First-principles data

HSE06-D3(BJ)//r2SCAN+rVV10 predicts that the etch step (*C)2SiF2 + HF(g) + H2O(g) → (*C)SiF3 + *CH + H2O(g) (HF breaking the Si-C back bond, with H2O as the proton's relay; once the site has reacted with 1 HF) on 4H-SiC(0001), with one H on each top Si atom (0.98 nm² cell) (remark: not checked against measurements; on the hexagonally stacked one of this polytype's two terraces; other bonds change too) has a reaction energy (from the separated reactants to the separated products) of -0.78 eV, a reaction energy (from the separated reactants to the adsorbed products, before desorption) of -0.93 eV and a desorption energy of the gaseous product of 0.15 eV.

rev-vdW-DF2 gives the reaction C6H6* → cyclo[CCHCHCHCHCH]* + H* on Mo(111) (remark: not checked against measurements) a reaction energy (each species adsorbed separately) of 0.07 eV.